Calculated properties

optB88-vdW gives ordered ReS1.5Se0.5 [P-3m1] a density of states within about 0.4 eV of the Fermi level of 0.745 states/eV per atom.